First-principles data

crystal & space group & case & theory & result \\
\hline
2H-AlAuO$_2$ & - & - & r2SCAN & min. optical phonon freq. at Γ (imag. as negative) 58.99 cm⁻¹ \\
Mg5ZnO6 & P-3m1 & - & PBEsol & min. optical phonon freq. at Γ (imag. as negative) 102.4 cm⁻¹; Tr(κ$_L$)/3 at room temperature 14.41 W/m-K; κ$_L$ perpendicular to c at room temperature 17.46 W/m-K; κ$_L$,c(300 K) 8.324 W/m-K; lattice thermal conductivity (κ$_{xx}$ + κ$_{yy}$ + κ$_{zz}$)/3 at room temperature with one isotope per element 15.20 W/m-K \\
Eu$_4$SeTe$_3$ & R-3m, No. 166 & - & PBEsol & min. optical phonon freq. at Γ (imag. as negative) 51.82 cm⁻¹ \\
AlCaBa$_2$ & P4mm, No. 99 & - & MACE-MPA-0 (machine-learned potential) & min. optical phonon freq. at Γ (imag. as negative) 42.23 cm⁻¹ \\
AuCsO$_2$ & C2/m, No. 12 & - & PBEsol & min. optical phonon freq. at Γ (imag. as negative) 48.15 cm⁻¹ \\
Cd$_2$NiRh & P4/mmm, No. 123 & - & HSE06 & min. optical phonon freq. at Γ (imag. as negative) 60.84 cm⁻¹ \\
pyrite-type silica & Pa-3, No. 205 & under 1.5 GPa & PBE0 & min. optical phonon freq. at Γ (imag. as negative) 345.6 cm⁻¹ \\
fergusonite lutetium niobate & C2/c, No. 15 & (001) biaxial strain, ε = +1% & PBEsol & min. optical phonon freq. at Γ (imag. as negative) 107.3 cm⁻¹ \\